First-principles data

DFT (PBEsol) run on ScTaPd6 in P4/mmm, +4.5% uniaxial strain parallel to [001] finished: a-axis lattice constant = 3.873 Å, c lattice constant = 8.216 Å, mass density = 11.65 g cm⁻³, mean NN distance = 2.738 Å, minimum first-shell coordination distance d_min of Sc = 2.738 Å, longest Sc–neighbour distance in the first coordination sphere = 2.873 Å
r2SCAN+rVV10 run on Pb4HgSnSe6 in P-3m1 finished: volume per atom = 28 Å^3/atom
BLYP run on VMn2AlO6 in R3 (remark: not the ground state; doubtful: it includes the strain energy of another functional's geometry) finished: heat of formation = -2.4 eV per atom
DFT (PBE) run on Si5C3Ge2 in R3m, +3% (0001) biaxial strain, out-of-plane dimension fixed (remark: doubtful) finished: strain energy = 18.56 meV atom⁻¹
PET-OMAD-S (machine-learned potential) run on SnSi3CGe3 in Cm, ε_biax = -0.75% in the (010) plane finished: strain energy = 0.958 meV atom⁻¹, average of the two in-plane principal stresses (tension taken as positive) = -1.103 GPa
DFT (LDA) run on Mn2PF in R-3m, same cell size and shape as Ni2PF finished: net spin moment = 1.2 μ_B/atom
DFT (PBE) run on InP3O9 in Cc, -1% biaxial strain in the (001) plane finished: strain energy = 1.265 meV atom⁻¹, average of the two in-plane principal stresses (tension taken as positive) = -1.152 GPa
DFT (PBE) run on α-NaH2N in Fddd, +3% uniaxial strain along [001] (remark: doubtful) finished: directionally averaged hole effective mass (harmonic mean) = 2.886 mₑ
DFT (PBEsol) run on hexagonal NbSi2, -1.5% uniaxial strain parallel to [1-100] finished: a-axis lattice constant = 4.718 Å, c lattice constant = 6.580 Å, mass density = 5.803 g cm⁻³, mean NN distance = 2.569 Å, minimum first-shell coordination distance d_min of Nb = 2.597 Å, longest Nb–neighbour distance in the first coordination sphere = 2.805 Å [lab value: unstrained NbSi2 (CrSi2 type, P6222): a = 4.803, c = 6.604 Å; unstrained NbSi2 (hexagonal, P6222): density = 5.69 g/cm³ (from X-rays)]
DFT (LDA) run on MoO3 in Pna21 finished: longest Mo–neighbour distance in the first coordination sphere = 2.139 Å
PBE+U run on Ca2GdAu14Sb in P3m1 finished: volume per atom = 21 Å^3/atom
DFT (PBEsol) run on Li5BiO in F-43m, pressure: 8 GPa finished: directionally averaged hole effective mass (harmonic mean) = 0.210 mₑ
DFT (r2SCAN) run on tetragonal Ruddlesden-Popper Sr3Hf2O7, pressure: 6 GPa finished: a-axis lattice constant = 4.047 Å, c lattice constant = 20.62 Å, mass density = 7.195 g cm⁻³, mean NN distance = 2.157 Å, minimum first-shell coordination distance d_min of Hf = 2.024 Å, longest Hf–neighbour distance in the first coordination sphere = 2.054 Å
DFT (PBEsol) run on ZrNb4VN6 in P3m1 finished: electronic density of states near the Fermi level (within about 0.4 eV) = 0.530 states/eV per atom
DFT (PBE) run on SmMnP in Cmcm finished: a-axis lattice constant = 4.050 Å, cell length b = 7.016 Å, c lattice constant = 16.25 Å
DFT (PBE) run on HoCo9Hg2 in P4/mbm finished: heat of formation = 0.1 eV per atom
r2SCAN+rVV10 run on CoPdAgIn in F-43m, at 4 GPa finished: electronic density of states at the Fermi level N(E_F) = 0.627 states/eV per atom, average Fermi velocity = 5.379 10⁵ m/s, spin polarisation near the Fermi level = -54.38 %, maximum spin magnetic moment on a single atom = 2.029 μ_B
PET-OMat-S (machine-learned potential) run on AuIn in Pm-3m finished: volume per atom = 22 Å^3/atom
SevenNet-0 (machine-learned potential) run on HfVMnOs in F-43m finished: heat of formation = -0.3 eV per atom
DFT (r2SCAN) run on Zn3InScO6 in R3m, same cell size and shape as Zn3InGaO6 finished: calculated lowest direct bandgap = 1.394 eV
PBE+D3(BJ) run on MgZnO2 in Pmma, ε_biax = +2% in the (100) plane finished: static dielectric constant κ = 10
DFT (PBE) run on BaCaTi2O6 in P4mm, ε_biax = +2% in the (001) plane finished: out-of-plane strain normal to (001) = -4.404 %
DFT (PBEsol) run on NbTaMo2 in P4/mmm finished: min. optical phonon freq. at Γ (imag. as negative) = 119.9 cm^-1
PET-OMat-S+D3(BJ) (machine-learned potential) run on CdZnO2 in P3m1, ε_biax = +1.5% in the (0001) plane finished: strain energy = 2.656 meV atom⁻¹, average of the two in-plane principal stresses (tension taken as positive) = 1.952 GPa